Simulation summary

crystal  space group  functional  result
monoclinic InMo  P21/m, monoclinic  rMS-RPBEl  electronic density of states near the Fermi level (within about 0.2 eV) 0.622 states/eV per atom; average Fermi velocity 4.650 10⁵ m/s
tetragonal Ga2ZnBaGe  I-4m2, tetragonal  r2SCAN meta-GGA  electronic density of states near the Fermi level (within about 0.2 eV) 0.316 states/eV per atom; Drude plasma energy ħω_p averaged over directions 4.053 eV; ħω_p,ab 4.576 eV; Drude plasma frequency for light polarized along c 2.719 eV; orientation-averaged ρλ product 21.12 10⁻¹⁶ Ω m²; ρ0λ within the basal plane 16.88 10⁻¹⁶ Ω m²